Simulation summary

Calculations on Ga2Si2O7 (C2/m) with HSE06 yield a formation energy of -2.4 eV atom⁻¹. Calculations on tetragonal Al$_4$Pt$_4$Ba (P4/nmm, No. 129) with r2SCAN yield a theoretical density of 10.39 g/cm³, a formation energy with respect to competing phases of 96 meV/atom, a cohesive energy E$_c$ of 5.31 eV atom⁻¹ and a N(E$_F$) of 0.31 per eV per atom.